Ni at the Σ9 (221)[1-10] symmetric tilt grain boundary in fcc Cu, substituting for Cu, 2.61 solute atoms per nm² / PBEsol + Landauer transport (remark: the same calculation in r2SCAN missed its lab check on pure metals' clean boundaries; the solute hardly binds there; the solute's site lies off the boundary plane; may not be converged) / ΔRA relative to the clean boundary 0.047 fΩ m² / RA 0.293 fΩ m² / average electron reflection coefficient 25.1 % / ballistic Landauer conductance per unit area 0.8541 ×10¹⁵ S/m²
bis(1-dimethylamino-2-methyl-2-propoxo)nickel adsorbed on hydroxylated α-Al2O3(0001), with 15.3 bridging OH per nm², coverage 0.73 per nm², intact / rev-vdW-DF2//r2SCAN+rVV10 (remark: not checked against measurements) / adsorption energy, negative when adsorption is favourable -1.08 eV
parallel bilayer of CdI2-type PbCl2 on InSe in AbbA BcA stacking, stacking order: bottom → top, anions: uppercase, in-plane lattices: strained to match / rev-vdW-DF2 (remark: not checked against measurements) / VBM relative to the vacuum level above -5.982 eV / conduction band minimum relative to the top vacuum level -4.751 eV
H$_{12}$Si$_{108}$ model of a-Si:H with 10% H, one CO molecule / transition-state theory on r2SCAN+rVV10 (remark: not checked against measurements; a learned potential made the glass; for the intact gas, which may also react with the glass; may be too low, as a cell with no path isn't counted; uncertain by an order of magnitude or more; a real film may be far more permeable; in some cells the gas is partly an ion, which semilocal DFT favours) / log10 of the permeation coefficient in mol/(m·s·Pa) (low-pressure limit, 25 °C, median of 2 cells) -47.7 / log10 of the permeation coefficient in mol/(m·s·Pa) (low-pressure limit, 200 °C, median of 2 cells) -35.9 / log10 of the permeation coefficient in mol/(m·s·Pa) (low-pressure limit, 400 °C, median of 2 cells) -29.8
methylated amorphous SiO$_2$ with 2.8 Si-CH$_3$/nm² and 1.4 OH/nm² (model of SiOCH), reaction [C4H7O2]* + Ru(EtCp)2 → EtCp* + [C4H7O2]Ru(EtCp) (Ru(EtCp)2 = bis(ethylcyclopentadienyl)ruthenium) at a full inhibitor layer of butanoic acid (bound by nPrCOOH + OH* → C4H7O2* + H2O; 0.7 per nm²), 1.45 nm² of surface per supercell / r2SCAN+rVV10 (remark: not checked against measurements; one patch of a glass that a learned potential made; the slab may have a lower form) / overall reaction energy, separated reactants to separated products 2.94 eV
reaction NiCp2* → Ni(cyclo[CCHCHCHCH])(Cp)* + H* on Ni/Si-terminated NiSi(111) / harmonic transition-state theory on r2SCAN+rVV10//rev-vdW-DF2 (remark: the same calculation in rev-vdW-DF2 missed its lab check on barriers) / log10 of the forward rate constant in s⁻¹ at 200 °C 4.6 / log10 of the forward rate constant in s⁻¹ at 300 °C 6.1 / log10 of the forward rate constant in s⁻¹ at 400 °C 7.1 / log₁₀(k_−1/s⁻¹), reverse step, per site with θ = 1 for each reacting adsorbate, T = 300 °C -12.4 / log10 of the reaction probability per gas-surface collision at 300 °C 0.0
gaseous WCpH2⁺, triplet, cation of: (cyclopentadienyl)dihydridotungsten / ωB97X-D3(BJ) / center-to-ligand d$_{min}$(W–C) 2.258 angstrom / center-to-ligand d$_{max}$(W–C) 2.429 angstrom / center-to-ligand d$_{min}$(W–H) 1.683 angstrom / center-to-ligand d$_{max}$(W–H) 1.764 angstrom / minimum Cp–W–H angle 95 deg / max ∠(Cp–W–H) 159 deg
H-terminated Si$_{0.5}$Ge$_{0.5}$(100)-(2×1) surface with one H per dimer atom, etch step (*Ge)Ge(OH)3 + H2O(g) → *GeH + Ge(OH)4(g) (H2O breaking the last Ge-Ge back bond; once the site has reacted with 2 H2O), periodic surface cell, 1.22 nm² in area / r2SCAN+rVV10 (remark: not checked against measurements; one random arrangement of the alloy) / ΔE$_{ads}$ before reaction (negative if bound) -0.48 eV / overall reaction energy, separated reactants to separated products 0.24 eV / reaction energy from the separated reactants to the adsorbed products, before desorption -0.27 eV / ΔE$_{des}$ of the gaseous product 0.51 eV